Computed values

tetragonal Pb2SSe (P4/mmm, No. 123), (001) plane strained biaxially by +2.4%; DFT-PBE; strain along the (001) plane normal -0.592 %
orthorhombic Fe4CoPdNi2 (Amm2, No. 38), (001) plane strained biaxially by +4.5%; DFT-PBEsol; total magnetic moment per atom 1.79 μB/atom
BiSb5Te9, 2D sheet, +2% in-plane uniaxial strain perpendicular to the shortest lattice vector; DFT-PBE; conduction band minimum below the vacuum level 4.54 eV
monoclinic SnHfSiO6 (P2, No. 3); HSE06@PBE; calculated minimum direct energy gap 5.369 eV